crystal	space group	method	result
Ba2Ag2CuMgF14	No. 15	HSE	theoretical band gap 0.7 eV
SrFe3(P2O7)2	No. 14	r2SCAN+U	electrons per atom (filled shells, Fe 3d) 6.2; band centre from the valence band top (filled shells, Fe 3d) -3.30 eV; electrons per atom (filled shells, P 3p) 1.1; band centre from the valence band top (filled shells, P 3p) -7.18 eV; electrons per atom (filled shells, O 2p) 5.1; band centre from the valence band top (filled shells, O 2p) -4.85 eV
ZrPd2Zn	No. 59	r²SCAN	interband ε2 (0.5 eV) 39; interband ε2 (0.75 eV) 31; interband ε2 (1 eV) 28; interband ε2 (1.25 eV) 22; interband ε2 (1.5 eV) 18; interband ε2 (2 eV) 20
ErGa2	No. 191	r²SCAN	plasma frequency 5.04 eV; rms Fermi velocity 7.47 ×10⁵ m/s; resistivity times mean free path 15.0 ×10⁻¹⁶ Ω m²; lowest plasma frequency 4.38 eV; highest plasma frequency 5.34 eV; resistivity times mean free path along best axis 13.8 ×10⁻¹⁶ Ω m²
NbNi2Te2Se	No. 11	r2SCAN+rVV10	mean Bader charge (Ni) -0.05 e; mean Bader charge (Nb) 1.34 e; mean Bader charge (Te) -0.31 e; mean Bader charge (Se) -0.63 e
Ba3Mn2V4O14F2	C2/m	r2SCAN+U	elastic constant (C46) -5.0 GPa
Ba2PdAl	No. 160	r2SCAN+rVV10	colour CIELAB (L*) 82; colour CIELAB (a*) -1; colour CIELAB (b*) 11; colour CIELAB (C*) 11
Mg2AuGe	No. 123	r²SCAN	electrons per atom (filled shells, Au 5d) 9.8; band centre from the Fermi level (filled shells, Au 5d) -5.17 eV; electrons per atom (filled shells, Ge 4s) 1.8; band centre from the Fermi level (filled shells, Ge 4s) -8.42 eV; electrons per atom (filled shells, Ge 4p) 3.8; band centre from the Fermi level (filled shells, Ge 4p) -3.06 eV
Ca4MgNi3Si8O24	No. 5	r2SCAN+U	formation energy -3.0 eV per atom
NaBiIn4S8	No. 160	r2SCAN+rVV10 shifted to the HSE06 gap	refractive index at long wavelengths 2.60; electronic permittivity 6.74; refractive index at 589 nm 2.90; birefringence at long wavelengths 0.058; birefringence at 589 nm 0.130; onset of direct absorption at 1 per μm 1.92 eV
La3NiPt2Sn3	No. 189	r²SCAN	plasma frequency 2.44 eV; rms Fermi velocity 4.07 ×10⁵ m/s; resistivity times mean free path 35.2 ×10⁻¹⁶ Ω m²; lowest plasma frequency 2.07 eV; highest plasma frequency 3.05 eV; resistivity times mean free path along best axis 23.1 ×10⁻¹⁶ Ω m²
Cr2TaS6	No. 12	r2SCAN+rVV10	sizes of spin moments (with spin-orbit coupling, Cr) 2.41 μB
IrPtGe4	I41/amd	r²SCAN	width of hyperbolic range 0.00 eV; mean interband ε2 from 800 to 2500 nm 36
Cr4ZnGaN2	No. 187	r²SCAN	plasma frequency 1.49 eV; rms Fermi velocity 1.44 ×10⁵ m/s; resistivity times mean free path 39.5 ×10⁻¹⁶ Ω m²; lowest plasma frequency 0.97 eV; highest plasma frequency 1.69 eV; resistivity times mean free path along best axis 35.0 ×10⁻¹⁶ Ω m²
Ba2CrS4	No. 62	r2SCAN+rVV10	elastic constant (C44) 15.2 GPa; elastic constant (C55) 17.4 GPa; elastic constant (C66) 24.6 GPa
Mg5IrPd4	No. 123	r²SCAN	states at Fermi level with spin-orbit coupling 0.28 per eV per atom
Cs5FeO4	No. 14	r2SCAN+U+rVV10	field gradient Vzz (Fe) -1.65 ×10²¹ V/m²; field gradient's asymmetry (Fe) 0.58
Co3OF5	No. 31	r2SCAN+U	formation energy -2.1 eV per atom
Li5MoO5	C2/m	r2SCAN+U	nearest neighbours (Li–O) 1.89 Å; nearest neighbours (Mo–O) 1.90 Å
BaCu(PO4)Cl	P212121	r2SCAN+U	nearest neighbours (P–O) 1.54 Å; nearest neighbours (Cu–O) 1.96 Å; nearest neighbours (Ba–O) 2.67 Å; nearest neighbours (Cu–Cl) 2.68 Å
Tl2HgVCl6	No. 87	r2SCAN+U+rVV10	site moments (V) 2.46 μB
C22H18CuEr2N2O18	P-1	r2SCAN+rVV10	other spins edge below the valence band top 0.31 eV; other spins edge above the conduction band bottom 0.54 eV
CsSr(N3)3	No. 15	r²SCAN	energy above hull 36 meV/atom; cohesive energy 4.36 eV/atom; density 3.15 g/cm³
C19H11Cl2N3O2S	No. 2	r2SCAN+rVV10	electrons per atom (filled shells, C 2p) 2.7; band centre from the valence band top (filled shells, C 2p) -5.22 eV; electrons per atom (filled shells, H 1s) 0.7; band centre from the valence band top (filled shells, H 1s) -6.30 eV; electrons per atom (filled shells, O 2p) 4.6; band centre from the valence band top (filled shells, O 2p) -4.10 eV